DFT results

cubic silicon (Fd-3m), interstitial La at the perfect 60° dislocation, Burgers vector 1/2⟨110⟩, line along ⟨110⟩, glide plane (111), core structure: glide set, with a 5/7 ring and its core atoms paired along the line, one defect per 15.4 Å of line; r²SCAN (remark: this method missed its lab check; the clean dislocation would itself be charged); dislocation binding energy of the defect with charge +1, positive if attractive: 4.23 eV
cubic indium phosphide (F-43m), P-core undissociated 60° dislocation with Ni on the In site,, Burgers vector 1/2⟨110⟩, line along ⟨110⟩, glide plane (111), core structure: glide set, with a 5/7 ring and a single period, one defect per 16.7 Å of line; r²SCAN (remark: this method missed its lab check in Si; includes the potential of a charged line, which depends on the cell); binding energy to the dislocation (positive = attractive) at a Fermi level 0.53 eV above the VBM: 1.04 eV; binding energy to the dislocation (positive = attractive) at a Fermi level 0.89 eV above the VBM: 0.37 eV
hexagonal silicon carbide (P63mc), Al_Si at a 90° Si-core Shockley partial on the (0001) basal plane, 4H polytype, Burgers vector 1/3⟨1-100⟩, line along ⟨11-20⟩, glide plane (0001), core structure: glide set, with the single-period reconstruction, one defect per 12.3 Å of line; r²SCAN (remark: this method missed its lab check in Si); binding energy to the dislocation (positive = attractive) at a Fermi level 0.51 eV above the VBM: 1.40 eV; binding energy to the dislocation (positive = attractive) at a Fermi level 2.07 eV above the VBM: 0.45 eV
hexagonal gallium nitride (P63mc), O_i at a perfect screw dislocation on the basal plane, Burgers vector 1/3⟨11-20⟩, line along ⟨11-20⟩, core structure: shuffle set, in the middle of a six-membered ring, one defect per 12.7 Å of line; r²SCAN (remark: this method missed its lab check in Si; the core shifts or is rebuilt, so it depends on the defects' spacing); dislocation binding energy of the defect with charge 0, positive if attractive: 3.78 eV; dislocation binding energy of the defect with charge +1, positive if attractive: 3.66 eV
GaAs (F-43m), Se on As's site at the As core of the 90° Shockley partial, Burgers vector 1/6⟨112⟩, line along ⟨110⟩, glide plane (111), core structure: glide set, with the double-period reconstruction, one defect per 16.0 Å of line; r²SCAN (remark: this method missed its lab check in Si; includes the potential of a charged line, which depends on the cell); defect–dislocation interaction energy at E_F = E_g/2 above the VBM, attraction counted as positive, charge -1 at the core and +1 in bulk: 0.54 eV; dislocation binding energy of the defect with charge +1, positive if attractive: -0.10 eV